First-principles data

[r2SCAN+rVV10] β-Si3N4(0001) with 6.0 NH2 and 6.0 NH per nm², band of the antisymmetric N-H stretch of weakly hydrogen-bonded NH2 bonded to Si (3 modes per cell) at the reacting site before the step N-H* + Ru(EtCp)(dmpd) → N-Ru(EtCp)* + Hdmpd (dmpd = 2,4-dimethylpentadienyl), 1.5 nm² cell (remark: such values missed their lab check in r2SCAN+rVV10): mean harmonic wavenumber weighted by IR intensity = 3600 cm-1, ω_harm (D in place of H) = 2654 cm-1
[rev-vdW-DF2//r2SCAN+rVV10] bare (001) face of GaAs with the β-type centered (4×4) reconstruction, neutral Si atom on As's site, surface supercell of 1.28 nm² (remark: r2SCAN+rVV10 missed its lab check): segregation energy E(L1) − E(L8) = -0.41 eV, segregation energy from the eighth atomic layer to the second atomic layer (a fourfold site next to two anions) (negative if favourable) = -0.41 eV, segregation energy from the eighth atomic layer to the second atomic layer (a threefold site next to one anion) (negative if favourable) = 0.04 eV, segregation energy from the eighth atomic layer to the fourth atomic layer (negative if favourable) = 0.14 eV, segregation energy to the sixth atomic layer, referenced to the eighth layer (negative if favorable) = 0.06 eV
[PBEsol ΔSCF on r2SCAN+rVV10 geometries] structurally distorted (100)-oriented cubic TaN with a bare surface, O atom (in ClMoO2; bonded to Mo, and to Ta of the surface; one of 2 alike) of the adsorbed product of the step MoO2Cl2 → MoO2Cl* + Cl*, at a coverage of 0.65/nm² (remark: its lab check passed, but had no case like this; the thin slab distorts; the surface is metastable, as it has a lower form; the program warned about the relaxation's electronic state; the slab is probably too thin, so it may be 0.4 eV off; the product may have lower forms): O 1s BE (vs. EF, one-point calibration to experiment) = 530.23 eV
[HSE06] C on O's site with added H near the interface of amorphous Al2O3 on amorphous InGaZn4O7, 6.6 Å into the amorphous InGaZn4O7 from interface 1 (remark: one site in one model; includes a wider rearrangement of the stack; not checked against measurements): Eb(H) at constant q = +3 (vs. free H atom, Eb > 0 means bound) = 3.52 eV
[r2SCAN-D4//ωB97X-D3(BJ)] gas-phase ion-pair formation e⁻ + ScCl2(NEt2) → ScCl2⁻ + NEt2⁺ (rearranged) + e⁻ (remark: not checked against measurements): minimum energy thermochemically required for the reaction at 0 K = 7.62 eV
[rev-vdW-DF2] clean β-Mo2N(001) slab, ordered monolayer of the carboxylic acid C19H38O2 (R-COOH → RCOO* + ½ H2, R = octadecyl), surface density 5.54 molecules per nm², 1 in each cell (remark: not checked against measurements; r2SCAN+rVV10's magnetism here may be an artefact; the uncoated surface has a lower, rebuilt form): grafting energy per molecule from the vapour onto the ungrafted surface (favourable when negative) = -3.80 eV, areal reaction energy ΔE/A (uncoated surface and gas as reference, ΔE < 0 favorable) = -21.1 eV/nm²
[PBEsol on HSE06 geometries] HfZrO4 [Pc], N on O's site next to Si on Hf's site, polar orthorhombic phase, Hf and Zr in alternate (001) planes, charge 0, spin 1/2, on the O site with 2 Hf and 1 Zr at a mean 2.11 Å, about C1 symmetry, nucleus: Si with 4 O at 1.68 to 1.98 Å and 1 N at 1.83 Å, part of the defect, 1.83 Å from the atom with the most spin (remark: this charge is never the stable one; the isotropic part lacks core polarization): ²⁹Si isotropic hyperfine coupling constant = 38.4 MHz, axial component b of the ²⁹Si hyperfine tensor (A∥ = a + 2b) = 0.84 MHz
[r²SCAN] wurtzite AlN [P6_3mc], Mg_Al–H_i pair, charge 0, Cs symmetry, atom: the defect's H, with 1 N as neighbours: highest local vibrational mode (LVM) frequency with only this atom allowed to move = 3143 cm-1, middle principal Einstein frequency of the atom with the rest of the lattice held fixed = 969 cm-1, lowest vibrational wavenumber from the single-atom partial Hessian (all other atoms frozen) = 955 cm-1
[r²SCAN] amorphous 3:1:1 indium-gallium-zinc oxide, Ga atom (bonded to 4 O; 1.65 Å from the defect) at an O vacancy (charge +2; the missing O was bonded to 2 In and 1 Ga; nearest metals Ga at 1.7 Å, In at 2.1 Å, In at 2.3 Å, In at 3.2 Å and Ga at 3.3 Å) (remark: not checked against measurements; a learned potential made the glass; without the cell's charged background, about 0.2 eV higher per unit of positive charge; with the core hole its sign may differ): initial-state chemical shift of the Ga 1s binding energy from its mean in the defect-free film = 0.38 eV, initial-state Ga 1s core-level shift (CLS) from the same atom's binding energy in the pristine structure = 0.47 eV
[rev-vdW-DF2] α-cristobalite SiO2(101) slab bearing 4.9 single silanols (≡Si-OH) per square nanometer of surface, band of the O-H stretch of hydrogen-bonded OH bonded to Mo (one mode per cell) at the reacting site before the step O-MoCl3(OH)* + H2O → O-MoCl2(OH)2* + HCl (earlier: MoCl5 binds at O-H and loses Cl as HCl, then H2O replaces the grafted group's Cl with OH, releasing HCl), simulation cell of 1.6 nm² (remark: not checked against measurements): IR band intensity per simulation cell (electric field along the surface normal) = 160 km/mol
[ωB97M-V//ωB97X-D3(BJ)] gas-phase dissociation Cr(CO)4(SMe2)⁺ → Cr(CO)3(SMe2) + CO⁺ (remark: not checked against measurements; far from the other functionals; the double hybrid and the other functionals disagree; a ground state's spin is unsure): ΔE of dissociation at 0 K = 9.17 eV
[PBEsol at r2SCAN's lattice] alpha-Al2O3 [R-3c], N on O's site next to Zr on Al's site, charge 0, C1 symmetry: mean separation of the defect's nitrogen atom from 2 neighbouring aluminum atoms = 1.863 angstrom